Simulation summary

Within DFT (r2SCAN), LiCoSi2O6 (space group C2/c) is found to have a ρ_calc of 3.75 g cm⁻³, a formation energy with respect to competing phases of 57 meV atom⁻¹ and an atomization energy per atom of 5.73 eV/atom.

Within DFT (r2SCAN), Sc2GaTe (space group P21/m) is found to have a ρ_calc of 5.31 g cm⁻³, a formation energy with respect to competing phases of 13 meV atom⁻¹, an atomization energy per atom of 4.30 eV/atom and a total DOS at the Fermi energy of 0.54 per eV per atom.

Within r2SCAN+rVV10, ordered Hf0.25Ti0.75O2 (space group P2/c) is found to have a ρ_calc of 6.01 g cm⁻³, a formation energy with respect to competing phases of 3 meV atom⁻¹ and an atomization energy per atom of 7.18 eV/atom.

Within r2SCAN+rVV10, NbNiPt2 (space group I4/mmm) is found to have a ρ_calc of 15.63 g cm⁻³, a formation energy with respect to competing phases of 21 meV atom⁻¹, an atomization energy per atom of 6.61 eV/atom and a total DOS at the Fermi energy of 0.43 per eV per atom.

Within DFT (r2SCAN), ScAl(BO3)2 (space group P2/c) is found to have a ρ_calc of 3.51 g cm⁻³, a formation energy with respect to competing phases of 34 meV atom⁻¹ and an atomization energy per atom of 6.79 eV/atom.

Ag2CuPO4 (space group P1) was studied in DFT (r2SCAN), where its ρ_calc equals 6.10 g cm⁻³, its formation energy with respect to competing phases equals 67 meV atom⁻¹ and its atomization energy per atom equals 4.30 eV/atom.

Y2RhCuAs2 (space group Pmmn) was studied in DFT (r2SCAN), where its ρ_calc equals 7.09 g cm⁻³, its formation energy with respect to competing phases equals 97 meV atom⁻¹, its atomization energy per atom equals 5.03 eV/atom and its total DOS at the Fermi energy equals 0.22 per eV per atom.

Zr2O (space group P-3m1) was studied in DFT (r2SCAN), where its ρ_calc equals 6.83 g cm⁻³, its atomization energy per atom equals 6.65 eV/atom and its total DOS at the Fermi energy equals 0.279 per eV per atom.

Within DFT (r2SCAN), Ti8IrPt7Ge8 (space group F-43m) is found to have a ρ_calc of 9.96 g cm⁻³, a formation energy with respect to competing phases of 3 meV atom⁻¹, an atomization energy per atom of 5.75 eV/atom and a total DOS at the Fermi energy of 0.40 per eV per atom.

TlAuS2 (space group P4/mbm) was studied in DFT (r2SCAN), where its ρ_calc equals 7.67 g cm⁻³, its formation energy with respect to competing phases equals 12 meV atom⁻¹ and its atomization energy per atom equals 3.10 eV/atom.

NiCo4Te10 (space group C2/m) was studied in DFT-PBEsol, where its ρ_calc equals 8.08 g cm⁻³, its formation energy with respect to competing phases equals 20 meV atom⁻¹ and its total DOS at the Fermi energy equals 0.51 per eV per atom.

YZrGe2 (space group Pbcm) was studied in r2SCAN+rVV10, where its ρ_calc equals 6.60 g cm⁻³, its formation energy with respect to competing phases equals 19 meV atom⁻¹, its atomization energy per atom equals 5.55 eV/atom and its total DOS at the Fermi energy equals 0.33 per eV per atom.

Within DFT (r2SCAN), TaMo4 (space group I4/mmm) is found to have a ρ_calc of 11.67 g cm⁻³, a formation energy with respect to competing phases of -2 meV atom⁻¹, an atomization energy per atom of 6.21 eV/atom and a total DOS at the Fermi energy of 0.37 per eV per atom.

Within DFT (r2SCAN), Ta4Ni3Os3Rh2 (space group Pm) is found to have a ρ_calc of 16.32 g cm⁻³, an atomization energy per atom of 7.14 eV/atom and a total DOS at the Fermi energy of 0.501 per eV per atom.

Within r2SCAN+rVV10, LaTeF (space group P4/nmm) is found to have a ρ_calc of 6.77 g cm⁻³, a formation energy with respect to competing phases of 44 meV atom⁻¹ and an atomization energy per atom of 5.59 eV/atom.

Within DFT (r2SCAN), Ta6Ga2Ge9As (space group C2) is found to have a ρ_calc of 11.25 g cm⁻³, a formation energy with respect to competing phases of 54 meV atom⁻¹, an atomization energy per atom of 5.29 eV/atom and a total DOS at the Fermi energy of 0.36 per eV per atom.

Within r2SCAN+rVV10, RbTi6Cl7 (space group P3) is found to have a ρ_calc of 3.34 g cm⁻³, a formation energy with respect to competing phases of 48 meV atom⁻¹, an atomization energy per atom of 4.35 eV/atom and a total DOS at the Fermi energy of 0.18 per eV per atom.

When LiNbO3 (point group 3m, R3c) is measured, the density is 4.7 g/cm³ (single crystal). Within DFT (r2SCAN), paraelectric LiNbO3 is found to have a ρ_calc of 4.62 g cm⁻³, a formation energy with respect to competing phases of 32 meV atom⁻¹ and an atomization energy per atom of 6.07 eV/atom.

Hf2ReCo (space group Fm-3m) was studied in DFT (r2SCAN), where its ρ_calc equals 15.00 g cm⁻³, its atomization energy per atom equals 6.66 eV/atom and its total DOS at the Fermi energy equals 0.328 per eV per atom.

Within r2SCAN+rVV10, SnGe17As2 (space group R3m) is found to have a ρ_calc of 5.41 g cm⁻³, a formation energy with respect to competing phases of 18 meV atom⁻¹, an atomization energy per atom of 3.93 eV/atom and a total DOS at the Fermi energy of 0.03 per eV per atom.

Within DFT (r2SCAN), NiPd3AuHgAl3 (space group Amm2) is found to have a ρ_calc of 10.65 g cm⁻³, a formation energy with respect to competing phases of 29 meV atom⁻¹, an atomization energy per atom of 4.13 eV/atom and a total DOS at the Fermi energy of 0.35 per eV per atom.

Within DFT (LDA), Ti5Re3Pt (space group P3m1) is found to have a ρ_calc of 12.63 g cm⁻³, a formation energy with respect to competing phases of 9 meV atom⁻¹ and a total DOS at the Fermi energy of 0.51 per eV per atom.

Ti6Re2Os3Hg5 (space group Pmmm) was studied in r2SCAN+rVV10, where its ρ_calc equals 13.07 g cm⁻³, its formation energy with respect to competing phases equals 51 meV atom⁻¹, its atomization energy per atom equals 5.08 eV/atom and its total DOS at the Fermi energy equals 0.55 per eV per atom.

Within DFT (r2SCAN), Hf5Ti2N8 (space group Immm) is found to have a ρ_calc of 10.52 g cm⁻³, a formation energy with respect to competing phases of 26 meV atom⁻¹, an atomization energy per atom of 7.18 eV/atom and a total DOS at the Fermi energy of 0.27 per eV per atom.

CsGaAl2As2Te2 (space group R3m) was studied in HSE06+D3, where its ρ_calc equals 4.82 g cm⁻³ and its formation energy with respect to competing phases equals 270 meV atom⁻¹.

Ta3Mo3N4 (space group P4mm) was studied in DFT (r2SCAN), where its ρ_calc equals 12.72 g cm⁻³, its formation energy with respect to competing phases equals 62 meV atom⁻¹, its atomization energy per atom equals 6.85 eV/atom and its total DOS at the Fermi energy equals 0.30 per eV per atom.

Na5WSbSe8 (space group C2) was studied in r2SCAN+rVV10, where its ρ_calc equals 4.24 g cm⁻³, its formation energy with respect to competing phases equals 36 meV atom⁻¹ and its atomization energy per atom equals 3.38 eV/atom.

Within r2SCAN+rVV10, Zn4In3GaAs4Te4 (space group P1) is found to have a ρ_calc of 5.63 g cm⁻³, a formation energy with respect to competing phases of 39 meV atom⁻¹ and an atomization energy per atom of 2.92 eV/atom.

CuZr2N2S2 (space group P2/m) was studied in DFT-PBEsol, where its ρ_calc equals 5.32 g cm⁻³, its formation energy with respect to competing phases equals 103 meV atom⁻¹ and its total DOS at the Fermi energy equals 0.48 per eV per atom.

Rb3SbTe3 (space group P213) was studied in r2SCAN+rVV10, where its ρ_calc equals 4.14 g cm⁻³, its formation energy with respect to competing phases equals -53 meV atom⁻¹ and its atomization energy per atom equals 2.77 eV/atom.

Within DFT (LDA), Nb3AlC2 (space group P-3m1) is found to have a ρ_calc of 7.12 g cm⁻³, a formation energy with respect to competing phases of 59 meV atom⁻¹ and a total DOS at the Fermi energy of 0.45 per eV per atom.

Within r2SCAN+rVV10, Zr5ZnSb2 (space group Cmcm) is found to have a ρ_calc of 7.37 g cm⁻³, a formation energy with respect to competing phases of 46 meV atom⁻¹, an atomization energy per atom of 5.29 eV/atom and a total DOS at the Fermi energy of 0.56 per eV per atom.